Computed values

Crystal & Space group & System & Theory & Remark & Result \\
\hline
K4Ag3AuZr2S8 & C2 & -0.8% uniaxial strain along [001] & HSE & - & theoretical smallest direct gap 2.653 eV \\
MgHg3S4 & R3m & +1% uniaxial strain along [1-100] & HSE & - & theoretical smallest direct gap 0.944 eV; energy relative to the unstrained cell 0.400 meV/atom; uniaxial stress, positive in tension 0.531 GPa \\
C20H12N4S4 & C2/c & - & HSE06+D3(BJ) & doubtful: the cell isn't fully relaxed & theoretical smallest direct gap 1.918 eV; shear modulus (Hill average) 5.78 GPa; Young's modulus (Hill average) 14.82 GPa; Poisson's ratio (Hill average) 0.283 \\
Mg4Zn4S7Se & #156 & - & GLLB-SC & - & theoretical smallest direct gap 3.598 eV \\